PBEsol run on Pt9NiMn2 (No. 164), +2.4% biaxial strain in the (0001) plane finished: strain perpendicular to the (0001) plane = -1.876 %
HSE06+D3 run on TiHf2S6 (No. 164), +2% biaxial strain in the (0001) plane finished: strain perpendicular to the (0001) plane = -0.688 %
HSE06+D3 run on CdI2-type silicon disulfide, +1.5% biaxial strain in the (0001) plane finished: strain perpendicular to the (0001) plane = -0.523 %
r2SCAN run on AlB6N4P3 (No. 160), +1.5% biaxial strain in the (0001) plane finished: strain perpendicular to the (0001) plane = -0.358 %